Simulation summary

GdAlO3 perovskite(100) (#62), 5.3 Å film / EV93 / maximum site-projected spin moment 6.750 Bohr magnetons
Sc5In2Al (I4/mmm), (100) surface, 6.7 Å film / r2SCAN meta-GGA / average nearest-neighbor distance 3.010 angstrom / film thickness t from the outermost nuclear positions 4.657 angstrom / shortest interatomic distance 2.858 angstrom
Zr3GeO (#63) / DFT (PBEsol) / frequency of the lowest Γ-point optical mode (negative values denote imaginary frequencies) 111.1 cm^-1
CdCl2-type NiO2, sheet, 4 layers / HSE06+D3 / calculated bandgap energy 2.76 eV
ZrPt2S6 (#12), sheet, 2 layers / r2SCAN+D3(BJ) (remark: doubtful: the cells may differ in a second way, such as a distortion that only some of them made, so their differences needn't come from the stated change) / calculated direct gap Eg,dir 1.490 eV
Bi2OS2 (#129), C_S defect (4-fold site), 12.5% C / r2SCAN+D3(BJ) (remark: doubtful: the moment doesn't fit the electron count, so bands are partly filled on this k-mesh) / total magnetization of the cell 1 Bohr magnetons / maximum site-projected spin moment 0.757 Bohr magnetons
Mg3Ir2PtIn3 (P-62m), (10-10) surface, 13.2 Å film / HSE06 hybrid DFT / density of states within about 0.2 eV of the Fermi energy 0.317 states/eV per atom
La3ZnN, (11-20) film, about 11 Å thick (on the ordered crystal's own axes), with Nd for the outermost La / DFT (PBEsol) / E_vac − EF 2.34 eV